Computed values

crystal	symmetry	case	functional	remark	(V − V_0)/V_0 [%]
C6H16ClN	P31c	at 2 GPa	r2SCAN+D3(BJ)	-	-10.30
Ti2NbCu12	I4/m	at 5 GPa	DFT-r2SCAN	-	-2.831
hcp Cd	-	at 3 GPa	DFT-r2SCAN	doubtful: the k-mesh, or the interpolation on it, may be too coarse	-6.332
Au3 In1 Ni1	I4mm	at 5 GPa	DFT-r2SCAN	-	-3.359
Pt3Ni4Cu	I4/mmm	at 10 GPa	DFT-PBEsol	-	-3.907
Na2 Se4 Si1 Zn1	I-4	at 6 GPa	DFT-HSE06	-	-16.41
Cl1 Cr1 S1	P3m1	at 6 GPa	rev-vdW-DF2	-	-11.35
Al1 La1 O1 Si1	P6_3mc	at 5 GPa	DFT-HSE06	-	-4.668
Ga2 In4 Se3 Te3	P3m1	at 8 GPa	HSE06+D3	-	-17.71
TiRu5Al4	P4/mmm	at 10 GPa	DFT-r2SCAN	-	-4.016
Ba1 Ir1 Pb1	P4/nmm	at 2 GPa	DFT-r2SCAN	-	-4.842
Cd3 S3 Te1 Zn1	P3m1	at 3 GPa	DFT-HSE06	-	-4.899
Co8 Ta2 Ti1 W1	P-4m2	at 6 GPa	DFT-r2SCAN	-	-2.527
Ge2S3H2	R-3	at 3 GPa	HSE06+D3	-	-16.84
S7 Te1 W3 Zr1	P3m1	at 2 GPa	r2SCAN+D3(BJ)	-	-3.807
Pd6SbTe2	I4mm	at 2.5 GPa	DFT-r2SCAN	-	-2.286
Au2 In2 Sb1	P3m1	at 1 GPa	DFT-r2SCAN	-	-1.502
In5N3As2	I4/mmm	at 12 GPa	DFT-r2SCAN	-	-11.45
S2 Ti1	R-3m	at 3 GPa	r2SCAN+D3(BJ)	-	-6.900
O9 Pb2 Sn1 Ti3	P4/mmm	at 6 GPa	DFT-r2SCAN	-	-2.885
Ge1 Mn2 Rh3	P-3m1	at 6 GPa	DFT-PBEsol	-	-2.555
β-InSe	-	at 1 GPa	HSE06+D3	-	-4.322
Al3 Ir1 Ta2	P6_3/mmc	at 16 GPa	DFT-r2SCAN	-	-6.616
N7 Nb2 Ti3 V2	R3m	at 5 GPa	DFT-r2SCAN	-	-1.551
AuTaBr6	R-3	at 8 GPa	DFT-HSE06	-	-19.55
As2 Ga4 N1 P1	R3m	at 2.5 GPa	DFT-r2SCAN	-	-2.655
Co6 Mo1 Ti1	P-6m2	at 8 GPa	DFT-r2SCAN	-	-2.804
C40 TiSi2	-	at 4.5 GPa	DFT-r2SCAN	-	-2.780
Cd2Zn3Se3Te2	R3m	at 0.5 GPa	DFT-HSE06	-	-0.969
Cr1 O6 W1	P4/nmm	at 15 GPa	DFT-r2SCAN	-	-13.08
C8 Si3 Sn3	R3m	at 4.5 GPa	DFT-r2SCAN	-	-2.413
Cu7 Rh1	P-6m2	at 7.5 GPa	DFT-r2SCAN	-	-4.542